Calculated properties

Cd4TeSe3 in I-42m | r2SCAN+rVV10 | ΔEf -0.7 eV atom⁻¹